Compound  System  Theory  Remark  Result
wurtzite GaN  lithium interstitial, charge +1, atom: Ga with 4 N at 1.89 to 2.01 Å and 1 Li at 2.32 Å, 2.3 Å from the defect  r²SCAN ΔSCF  such values missed their lab check, which had only other elements  Ga 2p core-level binding energy shift from the defect-free crystal 0.63 eV; Ga 2p initial-state CLS vs. defect-free bulk 0.69 eV; final-state contribution to the Ga 2p core-level shift relative to the perfect crystal -0.06 eV
a-InGaZnO<sub>4</sub> (cooling rate 270 K/ps)  Ga atom (bonded to 5 O; 3.59 Å from the defect) at interstitial H (charge -1; as H on metal; nearest metals Ga at 1.7 Å, In at 2.3 Å, Ga at 2.5 Å, Ga at 2.6 Å and Zn at 3.1 Å)  LAK on r²SCAN geometries  such values missed their lab check; a learned potential made the glass; usually not the lowest form at this charge  nuclear quadrupole coupling constant C_Q of ⁷¹Ga 15.5 MHz
argon–indium neutral-atom pair in isolation  lowest electronic state found, relative to the separated-atom limit  scalar-relativistic ωB97M-V  not checked against measurements  V(r = 1.2 Å) 67.03 eV; V(r = 1.3 Å) 46.64 eV; V(r = 1.4 Å) 32.47 eV; V(r = 1.5 Å) 22.60 eV; V(r = 1.6 Å) 15.76 eV; V(r = 1.8 Å) 7.752 eV
atomic O adlayer on Si-terminated hexagonal MoSi<sub>2</sub>(10-11)  simulation cell of 1.07 nm² in the surface plane  rev-vdW-DF2  the surface itself rearranges  Φ at 21.6 adsorbates per nm² 5.68 eV; mean net charge per adsorbate from Bader analysis, coverage 21.6 per nm² -1.53 e
gas-phase reaction Al(CH3)3 + SiF(OH)(OSiH3)2 → Al(OSiF(OSiH3)2)(CH3)2 + CH4  second reactant: a molecular model of a silanol beside a fluoride; surface modeled: silica  transition-state theory with Eckart tunneling on ωB97M-V//ωB97X-D3(BJ)  not checked against measurements; overstated, as the saddle lies below the reactants  log₁₀ reaction probability per collision (100 °C, high-pressure limit) -3.7; log₁₀ reaction probability per collision (200 °C, high-pressure limit) -4.4; log₁₀ reaction probability per collision (300 °C, high-pressure limit) -4.8; log₁₀ reaction probability per collision (400 °C, high-pressure limit) -5.1
Mo(C6H6)2 adsorbed on amorphous Si3N4 with 4.3 NH2 and 4.3 NH per nm²  coverage 0.86 per nm², intact  r²SCAN+rVV10  not checked against measurements; one small patch, and a learned potential made the glass; the surface is metastable, as it has a lower form  E<sub>slab</sub>+ads − E<sub>slab</sub> − E<sub>ads</sub>,free -0.84 eV
O diffusion along the coincidence interface of Cu(111) with Ta-terminated WC-type TaN(0001)  matched at 4:3 surface cells, rotated by 30°, TaN strained by -0.6% and -0.6%  RPBE  the same calculation in r2SCAN missed its lab check; an idealized interface  ΔE<sub>sub</sub> of O relative to the most stable O state there 0.00 eV; ΔE(O_i) relative to the most stable O state there 0.07 eV
amorphous In-Ga-Zn oxide (In:Ga:Zn = 1:2:1)  O atom (bonded to 2 In, 1 Ga and 1 Zn; 3.85 Å from the defect) at interstitial H (charge +1; as a hydroxyl; nearest metals Zn at 2.5 Å, Zn at 2.5 Å, Zn at 2.5 Å, Ga at 3.2 Å and Ga at 3.2 Å)  r2SCAN  such values missed their lab check; a learned potential made the glass; the sign means little, as η is near 1  ¹⁷O quadrupole coupling constant (C_Q) 1.81 MHz; asymmetry η<sub>Q</sub> of the quadrupole coupling tensor 0.92